{"compound": "the reactant complex of the gas-phase abstraction MoH2(EtCp)2 + OH → MoH2(cyclo[C(CH2CH2)CHCHCHCH])(EtCp) + H2O", "system": "doublet", "method": "ωB97X-D3(BJ)", "C-H distance (bond that the reaction breaks) [Å]": 1.10, "C-H Mayer bond order (bond that the reaction breaks)": 0.97, "O-H distance (bond that the reaction forms) [Å]": 2.76, "O-H Mayer bond order (bond that the reaction forms)": 0.00}
{"compound": "sapphire (alumina)", "system": "Hf–Hf defect pair (Hf_{Al}–Hf_{Al}), charge -1, spin 1/2, about Ci symmetry, nucleus: Al with 6 O at 1.84 to 2.00 Å, 2.91 Å from the atom with the most spin, mean of 2 alike", "method": "r2SCAN on HSE06 geometries", "remark": "the isotropic part lacks core polarization", "isotropic ²⁷Al hyperfine coupling a [MHz]": 9.24, "axial ²⁷Al hyperfine coupling b (A∥ = a + 2b) [MHz]": 0.38}
{"compound": "(110) surface of molybdenum with a 2×1 superstructure of oxygen in threefold hollows at half-monolayer coverage", "system": "C atom (in C12H27HfO3; bonded to O and 3 C; one of 3 alike) of reacted Hf(OtBu)4 (split into C12H27HfO3 (on O) and C4H9O (on Mo)), surface concentration Γ = 0.55 nm⁻²", "method": "PBEsol ΔSCF on r2SCAN+rVV10 geometries", "remark": "its lab check passed, but had no case like this; other products may be lower", "core-level C 1s binding energy (from the Fermi level, calibrated to one measured line) [eV]": 286.36}
{"compound": "α-cristobalite SiO2(101) with 4.9 single silanols per nm²", "system": "reaction O-GeCl3* + NH3 → O-GeCl2(NH2)* + HCl (co-reactant's ligand exchange; following O-H* + GeCl4 → O-GeCl3* + HCl; the grafted Ge is bonded to one O of the surface), 1.63 nm² cell", "method": "HSE06-D3(BJ)//r2SCAN+rVV10 with a CCSD(T) cluster correction", "remark": "not checked against measurements", "adsorption energy before reaction (negative if bound) [eV]": -0.72, "reaction energy (from the separated reactants to the separated products) [eV]": 0.16, "reaction energy (from the separated reactants to the adsorbed products, before desorption) [eV]": -0.25, "desorption energy of the gaseous product [eV]": 0.40}
{"compound": "bare β-Ga₂O₃ (010) surface", "system": "surface Ga atom (bonded to 3 O, and to Cl of the adsorbate; 0.1 Å below the adsorbate-free surface's top heavy atom; one of 4 alike) beside reacted Si2Cl6 (split into Cl4Si2 (on O) and 2 × Cl (on Ga)), surface concentration Γ = 0.73 nm⁻²", "method": "HSE06 ΔSCF on r2SCAN+rVV10 geometries", "remark": "its lab check passed, but had no case like this; the surface is metastable, as it has a lower form; other products may be lower", "core-level Ga 2p3/2 binding-energy shift (relative to the substrate's own line) [eV]": 0.32}
{"compound": "the reaction CHC* → C2* + H* on Al/Cu-terminated η2-CuAl(001) (axes b < c < a)", "method": "harmonic transition-state theory on rev-vdW-DF2", "remark": "this method missed its lab check on barriers", "log10 of the forward rate constant in s⁻¹ (200 °C)": 4.1, "log10 of the forward rate constant in s⁻¹ (300 °C)": 5.5, "log10 of the forward rate constant in s⁻¹ (400 °C)": 6.5, "log10 of the backward rate constant in s⁻¹ (300 °C, per site at unit coverages)": 7.6}
{"compound": "a single W adatom at an A step (with a square microfacet) of Ag(111)", "method": "GGA-PBEsol", "remark": "the same calculation in r2SCAN+rVV10 missed its lab check on metal adatoms; the adatom is metastable, as it's lower once it enters or rearranges the surface", "adsorption energy at the step's foot, from the free atom (negative if bound) [eV]": -3.836}
{"compound": "SrZrO₃ (perovskite, 8 f.u. cell, 1 Ge in place of Zr)", "system": "P1̄, relaxed at zero stress, pseudocubic axes a ≤ b ≤ c, monodomain, mechanically clamped response at 0 K", "method": "GGA-PBEsol", "remark": "the same calculation in r2SCAN+rVV10 missed its lab check", "mean static permittivity": 40.9, "static permittivity along a": 42.2, "static permittivity along b": 41.9, "static permittivity along c": 38.8}